DFT results

According to HSE, a 2D sheet of TlCuSe (P4/nmm, no. 129) (1 layer) has a calculated smallest direct gap of 1.614 eV.
At the r2SCAN+SOC level, a Cl substitutional on S in PdBiS (P2₁3, no. 198) (1 in 8) shows a density of states within about 0.4 eV of the Fermi level of 0.362 states/eV per atom.
At the r2SCAN+D3(BJ)-ATM level, a La substitutional on Y in y-Y₂Si₂O₇ (1 in 8) (remark: doubtful: the cell isn't fully relaxed) shows a substitution energy of 0.46 eV.
According to r2SCAN+D3(BJ), a neutral Ba monovacancy (site 1 of 3) in Ba₃MgTaNbO₉ (P3m1, no. 156) (30-atom cell, from the pure elements) has a formation energy of 10.34 eV.
According to r²SCAN, Al₅As₂P₂Sb (Imm2, no. 44) has a density of 3.378 g/cm³, a mean distance to the nearest neighbour of 2.423 Å, a lattice constant a of 4.022 Å, a lattice constant b of 20.11 Å, a lattice constant c of 5.692 Å and a mean distance from As to its 4 nearest neighbours of 2.463 Å.
At the GGA-PBEsol level, a neutral S monovacancy (next to 4 Ni) in CoNi₅S₈ (I4̄m2, no. 119) (28-atom cell) shows a density of states within about 0.4 eV of the Fermi level of 0.539 states/eV per atom.
According to GGA-PBEsol, Ti₃Mo₂Pt (P4/mmm, no. 123) has a volume of 15.3 Å³/atom.
According to r2SCAN+SOC, PtPd2Te6 (R-3) has a calculated band gap of 0.00 eV.